Computed values

We ran rVV10 on As substituting for Ge in PdGeSe4 in P-1 (1 in 6) and found that its N(E) within ~0.4 eV of E_F is 0.427 states/eV per atom.

When Y8C3NSe4 in No. 166 is calculated with r2SCAN meta-GGA, the N(E) within ~0.4 eV of E_F is 0.162 states/eV per atom.

We ran DFT (PBEsol) on a neutral Ag vacancy (4-fold site) in Sr2Ag3Zn4Sn in P-4m2 (30-atom cell) (remark: doubtful: it relaxed to a cell whose proportions differ from the given one's by over 8%) and found that its N(E) within ~0.4 eV of E_F is 0.451 states/eV per atom.

We ran r2SCAN+SOC on a neutral aluminum-on-zirconium antisite in ZrGaAl2 in No. 139 (36-site supercell) and found that its N(E) within ~0.4 eV of E_F is 0.296 states/eV per atom.